Simulation summary

r2SCAN run on LaLuP2 [R-3m] finished: density of states N(E) averaged over approximately EF ± 0.2 eV = 0.070 states/eV per atom
r²SCAN+D3(BJ)-ATM run on rhombohedral GaV₂N [#166] finished: density of states N(E) averaged over approximately EF ± 0.2 eV = 0.937 states/eV per atom, mean Fermi velocity ⟨vF⟩ = 3.191 10⁵ m/s
r²SCAN+SOC run on tetragonal HfYGe [#129] finished: density of states N(E) averaged over approximately EF ± 0.2 eV = 0.658 states/eV per atom
r2SCAN run on Ta4GaSiN2 [P-6m2], on the lattice of V4GaSiN2 finished: density of states N(E) averaged over approximately EF ± 0.2 eV = 0.372 states/eV per atom
mBEEF run on monoclinic As₂Te₅ [#12] finished: density of states N(E) averaged over approximately EF ± 0.2 eV = 0.077 states/eV per atom
BEEF-vdW run on tetragonal Ir₂CaSiP [#107] finished: density of states N(E) averaged over approximately EF ± 0.2 eV = 0.336 states/eV per atom
PBEsol run on rhombohedral Ru₂Mo₃Cr [#166], biaxially strained by +2.4% in the (112̄0) plane, cell otherwise fixed (remark: doubtful) finished: density of states N(E) averaged over approximately EF ± 0.2 eV = 0.742 states/eV per atom
r²SCAN-L run on tetragonal Mo₂Hf₂CN₃ [#123] finished: density of states N(E) averaged over approximately EF ± 0.2 eV = 0.568 states/eV per atom
MS-PBEl run on orthorhombic NiIrCoAl [#47] finished: density of states N(E) averaged over approximately EF ± 0.2 eV = 0.689 states/eV per atom, mean Fermi velocity ⟨vF⟩ = 3.728 10⁵ m/s, spin polarization near EF = -13.57 %, maximum local spin moment = 1.641 μB
vdW-DF3-opt1 run on orthorhombic AuPtIrHf [#47] finished: density of states N(E) averaged over approximately EF ± 0.2 eV = 0.111 states/eV per atom
HSE06 run on InGa2AsBi2 [I-4m2], on the lattice of InGa2AsSb2 finished: density of states N(E) averaged over approximately EF ± 0.2 eV = 0.013 states/eV per atom
LDA (VWN) run on SrPb2Bi [P4/mmm], -0.8% biaxial strain in the (110) plane finished: density of states N(E) averaged over approximately EF ± 0.2 eV = 0.567 states/eV per atom, mean Fermi velocity ⟨vF⟩ = 6.193 10⁵ m/s
r2SCAN run on orthorhombic GaY₃Se₂ [#71], +2% biaxial strain parallel to (001) finished: density of states N(E) averaged over approximately EF ± 0.2 eV = 0.225 states/eV per atom, ΔE vs. the undeformed cell = 8.204 meV per atom, average in-plane stress (tensile positive) = 2.555 GPa
r2SCAN run on Nb2W2TiC5 [P3m1] finished: density of states N(E) averaged over approximately EF ± 0.2 eV = 0.441 states/eV per atom
r2SCAN run on trigonal LaMg₂As₂ [#164] finished: density of states N(E) averaged over approximately EF ± 0.2 eV = 0.359 states/eV per atom, Voigt–Reuss–Hill shear modulus = 41.77 GPa, E_Hill = 103.7 GPa, elastic modulus C11 = 116.4 GPa, elastic modulus C12 = 41.19 GPa, elastic modulus C13 = 43.13 GPa
PBEsol run on cubic NiTaSi [#216], +2% biaxial strain parallel to (001) finished: density of states N(E) averaged over approximately EF ± 0.2 eV = 0.749 states/eV per atom, mean Fermi velocity ⟨vF⟩ = 3.750 10⁵ m/s, Drude ħω_p (rms average over x, y and z) = 4.608 eV, in-plane Drude plasma frequency = 4.552 eV, c-axis Drude plasma frequency = 4.718 eV, product of resistivity and electron mean free path, averaged over directions = 9.358 10⁻¹⁶ Ω m²
LDA run on tetragonal Pd₃IrSc₄ [#123] (remark: doubtful) finished: density of states N(E) averaged over approximately EF ± 0.2 eV = 0.578 states/eV per atom
PBEsol run on NaCl-type cadmium selenide finished: density of states N(E) averaged over approximately EF ± 0.2 eV = 0.312 states/eV per atom, mean Fermi velocity ⟨vF⟩ = 4.184 10⁵ m/s
HISS run on cubic MgSrBa [#216] finished: density of states N(E) averaged over approximately EF ± 0.2 eV = 1.516 states/eV per atom, mean Fermi velocity ⟨vF⟩ = 2.753 10⁵ m/s
HSE06 run on LaScPt2Zn [I-4m2], -1.5% biaxial strain in the (001) plane finished: density of states N(E) averaged over approximately EF ± 0.2 eV = 0.494 states/eV per atom, ΔE vs. the undeformed cell = 3.716 meV per atom, average in-plane stress (tensile positive) = -2.131 GPa
OFR2 run on GaTa₂C MAX phase, +2.4% uniaxial strain parallel to [11̄00] finished: density of states N(E) averaged over approximately EF ± 0.2 eV = 0.407 states/eV per atom
rev-vdW-DF2 run on V2MoSi2 [P4/mbm] (remark: doubtful: the average over energy may be far from the value at the Fermi level itself, and can even change the other way) finished: density of states N(E) averaged over approximately EF ± 0.2 eV = 0.838 states/eV per atom
PBEsol+SOC run on Mg2Pt3As [R-3m] finished: density of states N(E) averaged over approximately EF ± 0.2 eV = 0.351 states/eV per atom
PBEsol run on orthorhombic Zn₅Cu₃ [#65] finished: density of states N(E) averaged over approximately EF ± 0.2 eV = 0.240 states/eV per atom
WC run on Ta6AgSn [Pm-3] (remark: doubtful: the average over energy may be far from the value at the Fermi level itself, and can even change the other way) finished: density of states N(E) averaged over approximately EF ± 0.2 eV = 1.458 states/eV per atom
HSEsol run on BaAuMg2Si [I4mm] finished: density of states N(E) averaged over approximately EF ± 0.2 eV = 0.343 states/eV per atom
TM run on tetragonal Mo₃TaNb₂ [#99] finished: density of states N(E) averaged over approximately EF ± 0.2 eV = 0.646 states/eV per atom
r²SCAN+SOC run on tetragonal Zn₂ZrMg [#123] finished: density of states N(E) averaged over approximately EF ± 0.2 eV = 0.481 states/eV per atom, mean Fermi velocity ⟨vF⟩ = 5.456 10⁵ m/s
PBEsol run on Mg2Cu3Si [R-3m] finished: density of states N(E) averaged over approximately EF ± 0.2 eV = 0.242 states/eV per atom
PBEsol+D3(BJ) run on rhombohedral copper indium telluride [#160] finished: density of states N(E) averaged over approximately EF ± 0.2 eV = 0.121 states/eV per atom
PBEsol run on tetragonal NiPt₂Hf [#139] finished: density of states N(E) averaged over approximately EF ± 0.2 eV = 0.545 states/eV per atom, mean Fermi velocity ⟨vF⟩ = 3.575 10⁵ m/s, Drude ħω_p (rms average over x, y and z) = 4.094 eV, in-plane Drude plasma frequency = 4.002 eV, c-axis Drude plasma frequency = 4.272 eV, product of resistivity and electron mean free path, averaged over directions = 14.84 10⁻¹⁶ Ω m²
r2SCAN run on tetragonal GaNi₂Ag [#123] finished: density of states N(E) averaged over approximately EF ± 0.2 eV = 0.315 states/eV per atom